DFT results

r2SCAN+rVV10 run on clean Si0.25Ge0.75(001)-2×1, band of the Ge-H stretch of GeH3 bonded to Si (one mode per cell) at the reacting site after the step GeH4(g) → GeH3* + H* (at the two atoms of one dimer (bare Si and bare Si)), cell covering 2.5 square nanometres (remark: the product may have lower forms) finished: harmonic wavenumber = 2133 cm-1, anharmonic wavenumber (Morse estimate) = 2055 cm-1, harmonic wavenumber with D in place of H = 1520 cm-1
LDA on r2SCAN geometries run on cubic Au (No. 225), glide on (111) with slip vector 1/6[11-2], ε⊥ = −3% (tension positive), energies as enthalpies at the resulting constant normal stress (remark: not checked against measurements) finished: unstable stacking fault energy (relaxed only along the normal) = 153 mJ/m², fault energy after the whole slip (relaxed only along the normal) = 61.0 mJ/m²